r²SCAN on r²SCAN+rVV10 geometries predicts that a Cl atom (in Cl3Si; bonded to Si) of reacted SiCl4 (split into Cl3Si (on Hf and O) and Cl (on Hf)) on (-111)-oriented monoclinic HfO2 after surface hydroxylation (2.3 × 10¹⁴ terminal and 2.3 × 10¹⁴ bridging OH groups/cm²) (adsorbate coverage of 0.76 per nm²) (remark: other products may be lower) has a Bader atomic charge q(Cl) in the electronic ground state of -0.74 e, a Bader charge on core-ionised Cl, counting the hole's positive charge of 0.04 e and a ΔN_Bader of the adsorbate (core-hole state minus ground state, overestimates charge transfer) of 0.17.
ωB97X-D3(BJ) predicts that gaseous HfCpMe⁻ (doublet, anion of: (cyclopentadienyl)(methyl)hafnium) has a zero point energy (ZPE) of 3.127 eV.